At the ωB97X-D3(BJ) level, the reactant complex of the gas-phase abstraction WF6 + H → WF5 + HF (doublet) shows an entropy at 298 K and 1 bar relative to the separated reactants of -38.6 J/(mol K), a total Hirshfeld charge on the first reactant's atoms of -0.01 e and a net spin population on the first reactant's atoms of 0.01.

According to scalar-relativistic MP2, an isolated neutral Kr–Lu atom pair (energies in the center-of-mass system, classical scattering by the repulsive branch of the lowest state identified) (remark: not checked against measurements; less sure, as one determinant describes the pair poorly) has a momentum-transfer cross section (at 100 eV) of 5.08 Å², a momentum-transfer cross section (at 300 eV) of 3.16 Å² and a momentum-transfer cross section (at 1000 eV) of 1.75 Å².

According to r2SCAN+rVV10, an individual W atom on the (100) surface of Rh (remark: this method missed its lab check on metal adatoms; the program warned about an electronic state; one such structure, met by chance) has an adsorption energy from the free atom, once it has entered or rearranged the surface of -7.788 eV.

According to HSE, the Pt_Zr defect in t-zirconium oxide (remark: spin-orbit coupling matters here, and is left out; less sure for a partly filled d or f shell; the host's gap may be too narrow) has a transition level above valence band (+3/0) of 1.57 eV, a transition level below conduction band (+3/0) of 4.17 eV, a transition level above valence band (0/-2) of 3.02 eV, a transition level below conduction band (0/-2) of 2.72 eV, a transition level above valence band (-2/-4) of 4.25 eV and a transition level below conduction band (-2/-4) of 1.49 eV.